First-principles data

We ran r2SCAN meta-GGA on cleavage through a sheet of Sn on Cu sites in the (100) plane of Cu (Fm-3m) (3.92 Sn per nm² or 1 per 4 primitive cells of the plane, neutral cell, cut between atomic planes 1.79 Å apart) and found that its decohesion stress at 0.25 Å opening without atomic relaxation is 15.4 GPa, its decohesion stress at 0.45 Å opening without atomic relaxation is 18.9 GPa, its decohesion stress at 0.52 Å opening without atomic relaxation is 19.2 GPa, its decohesion stress at 0.65 Å opening without atomic relaxation is 18.7 GPa, its decohesion stress at 0.9 Å opening without atomic relaxation is 16.2 GPa and its decohesion stress at 1.4 Å opening without atomic relaxation is 9.67 GPa.
When brittle cleavage parallel to the (211) crystallographic plane of aluminium (Fm3̄m) (cleaved between atomic layers spaced 0.81 Å apart) is calculated with r2SCAN meta-GGA, the decohesion stress at 1.05 Å opening without atomic relaxation is 10.3 GPa, the decohesion stress at 1.4 Å opening without atomic relaxation is 7.37 GPa, the decohesion stress at 1.9 Å opening without atomic relaxation is 4.71 GPa, the decohesion stress at 2.6 Å opening without atomic relaxation is 2.39 GPa and the decohesion stress at 3.6 Å opening without atomic relaxation is 0.81 GPa.